crystal  space group  method  remark  formation energy referenced to the I4/mmm phases of YAg2Si2 and YAg2Ga2 [meV atom⁻¹]
GaAg2YSi  Cmcm  PBEsol  doubtful: two programs disagree under PBEsol  -7.399